Simulation summary

crystal; symmetry; theory; remark; hole effective mass (harmonic mean over directions) [m_0]
Na4LiInO4; C2; GAM; doubtful; 2.151
orthorhombic Ga4BSb5; Imm2; LAK; -; 0.089
LaWN3; Pmc21; rev-vdW-DF2; -; 0.821
Sr2P2O7; C2/m; optB88-vdW; -; 2.610
orthorhombic ordered Ta0.5Nb0.5BiO5; Amm2; DFT-LDA; doubtful; 2.673
cubic ordered CaSi0.5Ge0.5O3; Fm-3m; r2SCAN+D3(BJ); doubtful; 0.907
rhombohedral CuCNTe; R3m; PBEsol+D3(BJ); -; 0.300
NaLi3Be2Te2S2; Cm; GGA-PBEsol; doubtful; 0.691
monoclinic Ba4RhAsCl2; P2/m; r2SCAN+D3(BJ); doubtful; 1.276
RbZnP; P63/mmc; TASK; -; 0.270
orthorhombic ordered BaS0.25Se0.75; Cmmm; r²SCAN; -; 0.552
PbZn3S2Se2; Cmm2; PBEsol+D3; -; 0.695